Calculated properties

With LDA, we obtain for rutile WO2 in P42/mnm (-3% biaxial strain in the (001) plane) a cell length a of 4.790 Å, a c of 2.735 Å, a density of 11.42 g/cm³, a nearest-neighbor distance averaged over all atoms of 1.917 Å, a distance from tungsten to the closest atom in its first coordination shell of 1.917 Å and a maximum distance from W to its first-shell neighbors of 2.008 Å. Measurements on unstrained WO2 (monoclinic, P21/c) find a density of 10.8 g/cm³ (298 K).